Computed values

[HSE06] Cd3ZnS3Te in Pm, +1% biaxial strain in the (010) plane: lowest optical phonon frequency at Γ (imaginary shown as negative) = 45.58 cm^-1
[PBEsol] MgHfF6 in Fm-3m: bulk modulus B = 79 GPa
[r2SCAN] Cd3STe2 in No. 36: volume = 31.6 Å³/atom
[HSE06] RhCu5 in Cmmm, +5.4% shear strain between [100] and [001]: computed band gap = 0.00 eV
[LDA] AsLiRu in No. 189: density of states within about 0.2 eV of the Fermi energy = 0.333 states/eV per atom
[r2SCAN] Ge2W in No. 139, biaxially strained by -2% in the (001) plane: computed band gap = 0.00 eV
[r2SCAN] Ca4F2O3 in No. 12: lowest optical phonon frequency at Γ (imaginary shown as negative) = 131.6 cm^-1, Tr(κ_L)/3 at 300 K = 7.653 W m⁻¹ K⁻¹, Tr(κ_L)/3 at 300 K with zero isotopic mass variance = 7.721 W m⁻¹ K⁻¹
[GW (G0W0@HSE06)] Ga2Mg3O6 in No. 160, biaxially strained by -2.4% in the (0001) plane: computed band gap = 5.51 eV
[PBEsol+DMFT] Co8Pd in No. 139: largest long-lived d-shell local moment in the paramagnetic state = 0.995 μB, maximum short-time (τ = 0) d-shell moment = 1.689 μB, mass enhancement m*/m = 2.688
[SevenNet-0 (machine-learned potential)] Ga2NAs in P3m1, +1.5% biaxial strain in the (11-20) plane: volume = 18.0 Å³/atom
[r2SCAN] Mg2BC2 in I4/mmm: volume = 11.5 Å³/atom
[PBEsol] Al2Ga4N4PSb in No. 8: density of states within about 0.4 eV of the Fermi energy = 0.145 states/eV per atom